According to optB88-vdW, Si replacing Pt (Si_Pt) (4-fold site) in NiPt2Pd3Ge3 [#6] (substitution level 1/8) (remark: doubtful: it includes the strain energy of another functional's geometry) has an energy of substitution of 2.03 eV.
At the vdW-DF-cx level, Se replacing Te (Se_Te) (site 7 of 7) in Hg6MgTe7 [#8] (substitution level 1/21) (remark: doubtful: it includes the strain energy of another functional's geometry) shows an energy of substitution of -0.08 eV.
According to r²SCAN, Lu replacing La (Lu_La) in GaPt3La2Si4 [#21] (substitution level 1/6) has an energy of substitution of 0.86 eV.
At the SevenNet-l3i5 (machine-learned potential) level, Cd substituting for Sc in ScAu [Pm-3m] (1 in 16) shows an energy of substitution of 0.75 eV.
At the optB88-vdW level, Sb substituting for Se in Mg3CdSe4 [P-43m] (1 in 16) (remark: doubtful: it includes the strain energy of another functional's geometry) shows an energy of substitution of 3.20 eV.
At the rVV10 level, Ag replacing Sb (Ag_Sb) (site 2 of 2) in GeSb2Te4 (GST-124) [#160] (substitution level 1/8) shows an energy of substitution of 0.60 eV.
According to LDA, Cd replacing In (Cd_In) (site 3 of 5) in AlIn5N5As [#1] (substitution level 1/10) (remark: doubtful: it includes the strain energy of another functional's geometry) has an energy of substitution of 0.65 eV.
According to r²SCAN, P replacing C (P_C) (site 3 of 3) in Sn3Si4C3 [#1] (substitution level 1/9) has an energy of substitution of -0.81 eV.
At the PET-MAD-S 1.6 (machine-learned potential) level, Cd replacing vanadium (Cd_V) in CV2 [#164] (substitution level 1/18) shows an energy of substitution of 3.80 eV.
According to GGA-PBEsol, N replacing C (N_C) (next to 4 Hf and 2 Zr) in ordered Hf0.4Zr0.6C [#12] (substitution level 1/15) has an energy of substitution of -2.29 eV.
At the r2SCAN+rVV10 level, Ni replacing Pb (Ni_Pb) in rock-salt lead monoselenide [#225] (substitution level 1/16) (remark: doubtful: it includes the strain energy of another functional's geometry) shows an energy of substitution of 1.90 eV.
At the r2SCAN+rVV10 level, Sb replacing Si (Sb_Si) in ThSiSe [#139] (substitution level 1/10) (remark: doubtful) shows an energy of substitution of -0.64 eV.
According to HSE, La replacing Ba (La_Ba) in Au3BaSi [#12] (substitution level 1/6) has an energy of substitution of -0.31 eV.
At the r2SCAN+D3(BJ)-ATM level, In replacing Sn (In_Sn) in SnHgCu2SSe3 [#8] (substitution level 1/4) shows an energy of substitution of -0.47 eV.
According to r²SCAN, W replacing Mn (W_Mn) (site 1 of 2) in NiFeMn2 [#119] (substitution level 1/16) has an energy of substitution of 0.09 eV.
According to GGA-PBEsol, Sn substituting for Al in Sr3ZrAl2O9 [P-3m1] (1 in 4) has an energy of substitution of 2.14 eV.
According to r²SCAN, Al substituting for Si (3-fold site) in Sc2FeSi2 [C2/m] (1 in 12) has an energy of substitution of 1.21 eV.
At the GGA-PBEsol level, Cu replacing Nb (Cu_Nb) in C15 Cr2Nb [#227] (substitution level 1/8) shows an energy of substitution of 1.16 eV.
According to BLYP, Au substituting for Ag (10-fold site) in SrAgO2 [C2/m] (1 in 6) (remark: doubtful: it includes the strain energy of another functional's geometry) has an energy of substitution of 0.02 eV.
According to AM05, Hg replacing Ag (Hg_Ag) in AgAlS2 (silver thioaluminate) [#156] (substitution level 1/9) (remark: doubtful: it includes the strain energy of another functional's geometry) has an energy of substitution of 0.81 eV.
According to vdW-DF2, Na replacing Hf (Na_Hf) in Ni2HfSi2 [#139] (substitution level 1/5) has an energy of substitution of 1.44 eV.
At the HSE level, Ca replacing Na (Ca_Na) (site 2 of 2) in SnCdNa2S4 [#82] (substitution level 1/8) (remark: doubtful: it includes the strain energy of another functional's geometry) shows an energy of substitution of -0.27 eV.
At the PET-OMat-S (machine-learned potential) level, Ta replacing W (Ta_W) in CrMo2W [#99] (substitution level 1/8) shows an energy of substitution of -0.46 eV.
According to GGA-PBEsol, I replacing S (I_S) in ordered Mg0.5Hg0.5S [#166] (substitution level 1/14) has an energy of substitution of 1.12 eV.
According to OFR2, Lu substituting for Y in Mg3La4Y [P4/mmm] (1 in 4) (remark: doubtful: it includes the strain energy of another functional's geometry) has an energy of substitution of 0.00 eV.
According to PET-OMat-S (machine-learned potential), Na replacing Ba (Na_Ba) in MgBaTe2O7 [#40] (substitution level 1/4) has an energy of substitution of 4.68 eV.
At the HSE level, Hg replacing Al (Hg_Al) (site 1 of 2) in Al2In5Sb7 [#8] (substitution level 1/6) (remark: doubtful: it includes the strain energy of another functional's geometry) shows an energy of substitution of 1.02 eV.
According to LDA, Ag substituting for Cu (site 1 of 2) in Cu2InAlO4 [Pmma] (1 in 8) has an energy of substitution of 0.48 eV.
At the mBEEF level, C replacing N (C_N) (site 1 of 5) in Ga8N5P3 [#156] (substitution level 1/15) (remark: doubtful: it includes the strain energy of another functional's geometry) shows an energy of substitution of 1.76 eV.
According to r²SCAN, Cu replacing Au (Cu_Au) in Au2RhSr8 [#12] (substitution level 1/6) has an energy of substitution of 1.90 eV.
According to HSE, Cd substituting for Mn in MnZn2WO6 [R3] (1 in 4) (remark: not the ground state; doubtful: it includes the strain energy of another functional's geometry) has an energy of substitution of 1.79 eV.
At the PET-MAD-S 1.6 (machine-learned potential) level, Au substituting for In in TiAl3-type Pd3In [I4/mmm] (1 in 8) shows an energy of substitution of 1.68 eV.